Formula; Space group; System; Functional; Remark; Result
rhombohedral LaAlO3; R-3c; vacancy-F pair (V_Al–F_O), charge -2, atom: O with 1 Al at 1.81 Å and 4 La at 2.39 to 2.75 Å, 2.1 Å from the defect; r2SCAN meta-GGA; -; "O Bader charge q (ground state) -1.45 e; shift in the QTAIM atomic charge of O from its value in the defect-free crystal 0.10 e"
HfZrO4; Pc; La-Al pair (La_Hf–Al_Zr), polar orthorhombic, layer-by-layer Hf/Zr ordering on (001), defect charge -2; r2SCAN meta-GGA; -; "net Bader charge of one oxygen atom located 4.2 Å from the centre of the defect -1.35 e; net Bader charge of one zirconium atom located 4.4 Å from the centre of the defect 2.65 e; net Bader charge of one hafnium atom located 4.5 Å from the centre of the defect 2.64 e"
monoclinic HfO2; P21/c; Ti on Hf's site next to interstitial N, charge +1; r2SCAN meta-GGA; -; "average net Bader charge of 2 oxygen atoms at a distance of 1.5 Å from the defect centre -0.90 e; net Bader charge of one oxygen atom located 2.2 Å from the centre of the defect -1.30 e; net Bader charge of one oxygen atom located 2.3 Å from the centre of the defect -1.32 e; net Bader charge of one oxygen atom located 2.4 Å from the centre of the defect -1.26 e; net Bader charge of one oxygen atom located 2.8 Å from the centre of the defect -1.31 e; net Bader charge of one oxygen atom located 2.9 Å from the centre of the defect -1.31 e"
low-cristobalite SiO2 (101) facet terminated by single silanols at 4.9/nm²; -; "O atom (in C4H10AlO3; bonded to H and O; donating an H bond to O) of the adsorbed product of the step O-AlEt2* + O3 → O-AlEt(CH2CH2-OOOH)* (earlier: AlEt3 monomer binds at O-H and loses Et as C2H6), adsorption density 0.61 nm⁻²"; r2SCAN on r2SCAN+rVV10 geometries; "the product may have lower forms; less sure, as electrons probably drifted into a level that the hole pulls down"; "Bader charge of O with the core hole (hole charge included) -0.42 e; adsorbate's uptake of Bader electrons in response to core ionisation (overstates the charge transfer) 0.10"
m-ZrO2; -; Ga-Ga pair (Ga_Zr–Ga_Zr), defect charge of 0; r2SCAN meta-GGA; -; net Bader charge of one oxygen atom located 5.2 Å from the centre of the defect -1.31 e
alpha-Al2O3; R-3c; Ga on Al's site next to La on Al's site, charge -2; r2SCAN meta-GGA; -; "net Bader charge of one oxygen atom located 1.6 Å from the centre of the defect -1.53 e; net Bader charge of one oxygen atom located 1.9 Å from the centre of the defect -1.66 e; net Bader charge of one oxygen atom located 2.2 Å from the centre of the defect -1.65 e; net Bader charge of one oxygen atom located 2.4 Å from the centre of the defect -1.68 e; net Bader charge of one aluminum atom located 2.5 Å from the centre of the defect 2.52 e; average net Bader charge of 2 oxygen atoms at a distance of 2.8 Å from the defect centre -1.61 e"
hydroxyl-covered β-Ga2O3(010) slab with 5.8 terminal and 5.8 bridging OH per nm² of surface; -; "O atom (in C4H10GaO; bonded to C and Ga, and to Ga of the surface; accepting an H bond from O) of the adsorbed product of the step O-GaEt2* + N2O → O-GaEt(OEt)* + N2 (earlier: GaEt3 binds at O-H and loses Et as C2H6), adsorption density 0.73 nm⁻²"; r2SCAN on r2SCAN+rVV10 geometries; the product may have lower forms; "ground-state QTAIM charge of O -1.22 e; Bader charge of O with the core hole (hole charge included) -0.74 e; adsorbate's uptake of Bader electrons in response to core ionisation (overstates the charge transfer) 0.24"
quartz-type GeO2; -; vacancy-Hf pair (V_O–Hf_Ge), charge +2, atom: O with 1 Ge at 1.74 Å and 1 Hf at 1.97 Å, 1.9 Å from the defect; r2SCAN meta-GGA; -; "O Bader charge q (ground state) -1.19 e; shift in the QTAIM atomic charge of O from its value in the defect-free crystal 0.07 e"
clean MgO(100) slab; -; "surface O atom (bonded to 4 Mg, and to Mo of the adsorbate; 0.5 Å above the adsorbate-free surface's top heavy atom) beside intact adsorbed MoF6, adsorption density 0.71 nm⁻²"; r2SCAN on r2SCAN+rVV10 geometries; a bond of the surface opens; ground-state QTAIM charge of O -1.29 e
zircon (ZrSiO4); -; H-Al pair (H_i–Al_Si), defect charge of 0; r2SCAN meta-GGA; -; "net Bader charge of one oxygen atom located 0.9 Å from the centre of the defect -1.44 e; net Bader charge of one oxygen atom located 1.9 Å from the centre of the defect -1.43 e; net Bader charge of one oxygen atom located 2.1 Å from the centre of the defect -1.43 e; Bader charge on a single O atom at 2.6 Å from the defect centre, the lower of 2 distinct values there -1.50 e; q_Bader(O) for one atom 2.6 Å from the defect center (higher of 2 distinct values at this distance) -1.43 e; net Bader charge of one oxygen atom located 2.7 Å from the centre of the defect -1.49 e"
cubic Y2O3; -; Si-Si pair (Si_Y–Si_Y), q = +2, 6-fold coordinated Y site, host Y–O bond lengths 2.25–2.33 Å; r2SCAN meta-GGA; -; "average Bader charge of 2 O atoms 3.5 Å from the defect center (lower-valued of 2 types at that distance) -1.58 e; q_Bader(O) for one atom 3.5 Å from the defect center (higher of 2 distinct values at this distance) -1.41 e; net Bader charge of one oxygen atom located 4.7 Å from the centre of the defect -1.42 e; net Bader charge of one yttrium atom located 4.7 Å from the centre of the defect 2.20 e; net Bader charge of one yttrium atom located 5.5 Å from the centre of the defect 2.20 e"
hexagonal La2O3; -; H-Zr pair (H_i–Zr_La), charge 0, on the O site with 4 La at 2.37 to 2.45 Å, atom: O with 4 La at 2.31 to 2.58 Å and 3 O at 2.85 to 2.88 Å, part of the defect; r2SCAN meta-GGA; -; O Bader charge q (ground state) -1.36 e
hydroxylated wurtzite ZnO(10-10) with 3.0 terminal OH, 3.0 bridging OH and 3.0 H2O per nm²; -; "surface O atom (bonded to H and 3 Zn; donating an H bond to O; 1.6 Å below the adsorbate-free surface's top heavy atom) beside reacted MoF6 (turned into F6MoO (with O from the slab, on Zn)), adsorption density 0.75 nm⁻²"; r2SCAN on r2SCAN+rVV10 geometries; other products may be lower; "ground-state QTAIM charge of O -1.35 e; Bader charge of O with the core hole (hole charge included) -0.86 e"
tetragonal HfSiO4; I4_1/amd; P-Al pair (P_Si–Al_Si), charge 0, atom: O with 1 P at 1.55 Å and 2 Hf at 2.20 to 2.36 Å, 1.5 Å from the defect; r2SCAN meta-GGA; -; "O Bader charge q (ground state) -1.48 e; shift in the QTAIM atomic charge of O from its value in the defect-free crystal 0.00 e"
orthorhombic-phase Hf0.5Zr0.5O2 with TiN(111) top and bottom electrodes and 5.6 O atoms added per nm²; -; "O atom (bonded to 2 Hf at 1.99 to 2.11 Å and 2 Zr at 2.14 to 2.82 Å; 3.3 Å from the defect's centre; 3.9 Å into the orthorhombic Hf0.5Zr0.5O2 from the electrode's outer plane that the polarization points towards) at N on O's site (1.5 Å outside the electrode's outer plane that the polarization points towards) in a stack"; r2SCAN meta-GGA; "one small model of the interface; the oxide has a head-to-head domain wall"; "ground-state QTAIM charge of O -1.34 e; electron gain on the core-hole atom in bands within about 1 eV of the Fermi level 0.00"